{"compound": "Pm-3m RuAl(110) on P3121 GeO2(10-11)", "method": "r²SCAN+rVV10", "remark": "this method failed a lab check: work of separation", "work of interfacial separation [J m⁻²]": 1.80}
{"compound": "silicon (111) (Fd-3m)/RbTmO2 (10-14) (R-3m) stack", "method": "r²SCAN+rVV10", "work of interfacial separation [J m⁻²]": 1.19, "interface dipole (ID) [eV]": 2.86}
{"compound": "AlInAs2 (001) (P-4m2) [zincblende (100)]/strontium hafnate (010) (Pnma) stack", "method": "r²SCAN+rVV10", "work of interfacial separation [J m⁻²]": 1.76, "minimum distance across the interface d_min [Å]": 1.76, "interface dipole (ID) [eV]": 0.99}
{"compound": "PtIn2 (110) (Fm-3m)/BaAu2P4 (001) (Fddd) stack", "method": "r²SCAN+rVV10", "remark": "this method failed a lab check: work of separation", "work of interfacial separation [J m⁻²]": 1.47}
{"compound": "rutile-type titanium dioxide (110) covered by cobalt (0001)", "method": "r²SCAN+rVV10", "remark": "this method failed a lab check: a work of adhesion's change between two substrates", "work of separation (WoS) [J m⁻²]": 1.14, "work of adhesion (lesser of the work of separation and twice the metal surface energy) [J m⁻²]": 1.14, "contact angle θ [deg]": 124}
{"compound": "tantalum diantimonide (10-1) (C2/m)/germanium dioxide (10-11) (P3121) stack", "method": "r²SCAN+rVV10", "remark": "this method failed a lab check: work of separation", "work of interfacial separation [J m⁻²]": 0.65}
{"compound": "I4/mmm In(101) on P3121 GeO2(10-10)", "method": "r²SCAN+rVV10", "remark": "this method failed a lab check: work of separation", "work of interfacial separation [J m⁻²]": 0.97}
{"compound": "germanium dioxide (10-11) (P3121)/lutetium nitride (100) (Fm-3m) stack", "method": "r²SCAN+rVV10", "work of interfacial separation [J m⁻²]": 1.84, "interface dipole (ID) [eV]": 2.47}